Q: What does ωB97M-V/C-PCM//B3LYP-D4 give for the aqueous Si(OH)2F-OSi(OH)3 + HF reaction (Si–O cleavage, SiO2 cluster model) (1 further explicit water, etchant at 1 mol/L, associative path) (remark: this method missed its lab check; in ωB97M-V/SMD it lies below a neighboring minimum, so is no barrier from that side)?
A: The TS2 free energy referenced to the free reactants (H-transfer step, T = 25 °C) is 33.7 kJ mol⁻¹.